DFT results

Mo₃Te₂S₄ (space group P3m1)
functional: HSE06 + SOC
undoped carriers of each sign (300 K): 3.3e+20 per cm³
undoped carriers of each sign (600 K): 3.6e+20 per cm³
undoped carriers of each sign (900 K): 4.3e+20 per cm³

CaAuScSe3 (space group P21/m)
functional: HSE06 + SOC
undoped carriers of each sign (300 K): 2.1e+17 per cm³
undoped carriers of each sign (600 K): 3.9e+18 per cm³
undoped carriers of each sign (900 K): 1.4e+19 per cm³

GeNb₃S₆ (space group P6₃/mcm)
functional: HSE06 + SOC
undoped carriers of each sign (300 K): 3.2e+21 per cm³
undoped carriers of each sign (600 K): 3.2e+21 per cm³
undoped carriers of each sign (900 K): 3.2e+21 per cm³

NbBaO₃ (space group P6₃/mmc)
functional: HSE06 + SOC
undoped carriers of each sign (600 K): 4.1e+16 per cm³
undoped carriers of each sign (900 K): 1.2e+18 per cm³

LaBi (space group Fm-3m)
functional: HSE06 + SOC
undoped carriers of each sign (300 K): 3.6e+20 per cm³
undoped carriers of each sign (600 K): 3.7e+20 per cm³
undoped carriers of each sign (900 K): 4e+20 per cm³

CaSn4Te5 (space group Immm)
functional: r2SCAN + SOC
remark: The undoped crystal's own electrons and holes change the coefficient by 10 μV/K or more up to 10¹⁸ per cm³ at 600 K and up to 10¹⁹ at 900 K, and the second set's often at heavier doping and lower temperature too. Those values hang on the gap, and on giving electrons and holes the same relaxation time. r2SCAN usually makes a gap too narrow. HSE06 gives these bands a gap of 0.40 eV
undoped carriers of each sign (300 K): 9.1e+15 per cm³
undoped carriers of each sign (600 K): 6e+17 per cm³
undoped carriers of each sign (900 K): 4.7e+18 per cm³

In₃Hg₂Ag₃Te₈ (space group P4̄)
functional: r2SCAN + SOC
remark: The undoped crystal's own electrons and holes change the coefficient by 10 μV/K or more up to 10¹⁸ per cm³ at 300 K, up to 10¹⁹ at 600 K and up to 10¹⁹ at 900 K, and the second set's often at heavier doping and lower temperature too. Those values, of which some even have their sign reversed, hang on the gap, and on giving electrons and holes the same relaxation time. r2SCAN usually makes a gap too narrow. HSE06 gives these bands a gap of 0.48 eV
undoped carriers of each sign (300 K): 1.2e+17 per cm³
undoped carriers of each sign (600 K): 1.2e+18 per cm³
undoped carriers of each sign (900 K): 4e+18 per cm³

CuYSrTeS₂ (space group Cmcm)
functional: HSE06 + SOC
undoped carriers of each sign (900 K): 1.4e+16 per cm³

PbFCl-type NdSeF
functional: hybrid DFT (HSE06)
undoped carriers of each sign (900 K): 1.3e+15 per cm³

ScCuBaTeSe₂ (space group Cmcm)
functional: r2SCAN + SOC
remark: The undoped crystal's own electrons and holes change the coefficient by 10 μV/K or more up to 10¹⁸ per cm³ at 600 K and up to 10¹⁹ at 900 K, and the second set's often at heavier doping and lower temperature too. Those values hang on the gap, and on giving electrons and holes the same relaxation time. r2SCAN usually makes a gap too narrow. HSE06 gives these bands a gap of 0.93 eV
undoped carriers of each sign (300 K): 9.5e+14 per cm³
undoped carriers of each sign (600 K): 3.8e+17 per cm³
undoped carriers of each sign (900 K): 3.9e+18 per cm³

ZnHgTe₂ (space group I4̄2d)
functional: HSE06 + SOC
undoped carriers of each sign (600 K): 3.4e+15 per cm³
undoped carriers of each sign (900 K): 8.9e+16 per cm³

SrBa₂Te₃ (space group P3̄m1)
functional: r2SCAN + SOC
undoped carriers of each sign (900 K): 2e+15 per cm³

CrY₂N₄ (space group P2₁/m)
functional: r2SCAN + SOC
undoped carriers of each sign (900 K): 4.2e+16 per cm³

SrIr2Ge2 (space group I4/mmm)
functional: r2SCAN + SOC
remark: The undoped crystal's own electrons and holes change the coefficient by 10 μV/K or more up to 10²¹ per cm³ at 300 K, up to 10²¹ at 600 K and up to 10²¹ at 900 K, and the second set's often at heavier doping and lower temperature too. Those values, of which some even have their sign reversed, hang on the overlap, and on giving electrons and holes the same relaxation time. HSE06 gives these bands no gap
undoped carriers of each sign (300 K): 3.7e+21 per cm³
undoped carriers of each sign (600 K): 3.7e+21 per cm³
undoped carriers of each sign (900 K): 3.8e+21 per cm³

Bi₂Ba₄O (space group I4mm)
functional: r2SCAN + SOC
remark: The undoped crystal's own electrons and holes change the coefficient by 10 μV/K or more up to 10¹⁸ per cm³ at 600 K and up to 10¹⁹ at 900 K, and the second set's often at heavier doping and lower temperature too. Those values hang on the gap, and on giving electrons and holes the same relaxation time. r2SCAN usually makes a gap too narrow. HSE06 gives these bands a gap of 0.49 eV
undoped carriers of each sign (300 K): 2.6e+15 per cm³
undoped carriers of each sign (600 K): 3.3e+17 per cm³
undoped carriers of each sign (900 K): 2.6e+18 per cm³

Be₂GeSiP₄ (space group I4̄)
functional: r2SCAN + SOC
undoped carriers of each sign (600 K): 1.1e+15 per cm³
undoped carriers of each sign (900 K): 7.8e+16 per cm³

GaIn₃N₄ (space group Cm)
functional: HSE06 + SOC
undoped carriers of each sign (600 K): 1e+15 per cm³
undoped carriers of each sign (900 K): 5.9e+16 per cm³

IrLuSi (space group Pnma)
functional: r2SCAN + SOC
remark: The undoped crystal's own electrons and holes change the coefficient by 10 μV/K or more up to 10²¹ per cm³ at 300 K, up to 10²¹ at 600 K and up to 10²¹ at 900 K, and the second set's often at heavier doping and lower temperature too. Those values, of which some even have their sign reversed, hang on the overlap, and on giving electrons and holes the same relaxation time. HSE06 gives these bands no gap
undoped carriers of each sign (300 K): 1.7e+21 per cm³
undoped carriers of each sign (600 K): 1.7e+21 per cm³
undoped carriers of each sign (900 K): 1.8e+21 per cm³

AlPSe₂S₂ (space group P222)
functional: r2SCAN + SOC
undoped carriers of each sign (900 K): 2.4e+15 per cm³

HgAg₂SiSeS₃ (space group Cm)
functional: r2SCAN + SOC
remark: The undoped crystal's own electrons and holes change the coefficient by 10 μV/K or more up to 10¹⁸ per cm³ at 600 K and up to 10¹⁹ at 900 K, and the second set's often at heavier doping and lower temperature too. Those values, of which some even have their sign reversed, hang on the gap, and on giving electrons and holes the same relaxation time. r2SCAN usually makes a gap too narrow. HSE06 gives these bands a gap of 1.33 eV
undoped carriers of each sign (600 K): 5.1e+16 per cm³
undoped carriers of each sign (900 K): 9.1e+17 per cm³

Pt₂RbSe₃ (space group R3̄m)
functional: r2SCAN + SOC
remark: The undoped crystal's own electrons and holes change the coefficient by 10 μV/K or more up to 10¹⁹ per cm³ at 900 K, and the second set's often at heavier doping and lower temperature too. Those values, of which some even have their sign reversed, hang on the gap, and on giving electrons and holes the same relaxation time. r2SCAN usually makes a gap too narrow. HSE06 gives these bands a gap of 1.53 eV
undoped carriers of each sign (600 K): 1.2e+16 per cm³
undoped carriers of each sign (900 K): 6e+17 per cm³

Sn₂Hg₃Ag₄Se₉ (space group P1)
functional: r2SCAN + SOC
remark: The undoped crystal's own electrons and holes change the coefficient by 10 μV/K or more up to 10¹⁸ per cm³ at 600 K and up to 10¹⁹ at 900 K, and the second set's often at heavier doping and lower temperature too. Those values, of which some even have their sign reversed, hang on the gap, and on giving electrons and holes the same relaxation time. r2SCAN usually makes a gap too narrow. HSE06 gives these bands a gap of 0.95 eV
undoped carriers of each sign (300 K): 3.3e+14 per cm³
undoped carriers of each sign (600 K): 1.9e+17 per cm³
undoped carriers of each sign (900 K): 2.2e+18 per cm³

CaSrTe₂ (space group R3̄m)
functional: r2SCAN + SOC
undoped carriers of each sign (900 K): 1.5e+15 per cm³

TlP₅ (space group Pmc2₁)
functional: r2SCAN + SOC
remark: The undoped crystal's own electrons and holes change the coefficient by 10 μV/K or more up to 10¹⁸ per cm³ at 900 K, and the second set's often at heavier doping and lower temperature too. Those values hang on the gap, and on giving electrons and holes the same relaxation time. r2SCAN usually makes a gap too narrow. HSE06 gives these bands a gap of 1.67 eV
undoped carriers of each sign (900 K): 8.2e+16 per cm³

ScBi₃S₆ (space group P2₁/m)
functional: HSE06 + SOC
undoped carriers of each sign (600 K): 2.6e+15 per cm³
undoped carriers of each sign (900 K): 1.7e+17 per cm³

CdHgTe₂ (space group P3m1)
functional: r2SCAN + SOC
remark: The undoped crystal's own electrons and holes change the coefficient by 10 μV/K or more up to 10¹⁹ per cm³ at 300 K, up to 10¹⁹ at 600 K and up to 10²⁰ at 900 K, and the second set's often at heavier doping and lower temperature too. Those values, of which some even have their sign reversed, hang on the gap, and on giving electrons and holes the same relaxation time. r2SCAN usually makes a gap too narrow. HSE06 gives these bands a gap of 0.34 eV
undoped carriers of each sign (300 K): 3.1e+17 per cm³
undoped carriers of each sign (600 K): 1.8e+18 per cm³
undoped carriers of each sign (900 K): 5e+18 per cm³

HgMgS₂ (space group P4̄m2)
functional: r2SCAN + SOC
undoped carriers of each sign (900 K): 4.6e+15 per cm³

Ba₃CoC₃N₃ (space group P6₃/m)
functional: HSE06 + SOC
undoped carriers of each sign (600 K): 2.5e+15 per cm³
undoped carriers of each sign (900 K): 2.1e+17 per cm³

SnGaSr (space group P6₃/mmc)
functional: r2SCAN + SOC
remark: The undoped crystal's own electrons and holes change the coefficient by 10 μV/K or more up to 10²¹ per cm³ at 300 K, up to 10²¹ at 600 K and up to 10²¹ at 900 K, and the second set's often at heavier doping and lower temperature too. Those values, of which some even have their sign reversed, hang on the overlap, and on giving electrons and holes the same relaxation time. r2SCAN can close a real gap. HSE06 gives these bands no gap
undoped carriers of each sign (300 K): 5.3e+20 per cm³
undoped carriers of each sign (600 K): 5.7e+20 per cm³
undoped carriers of each sign (900 K): 6.2e+20 per cm³

Zn₂OS (space group I4̄2d)
functional: r2SCAN + SOC
undoped carriers of each sign (900 K): 1.2e+15 per cm³

Zn₃Te₂Se (space group Cc)
functional: r2SCAN + SOC
undoped carriers of each sign (900 K): 1.2e+15 per cm³

ThRh2 (space group P63/mmc)
functional: HSE06 + SOC
undoped carriers of each sign (300 K): 4.5e+20 per cm³
undoped carriers of each sign (600 K): 5.1e+20 per cm³
undoped carriers of each sign (900 K): 6e+20 per cm³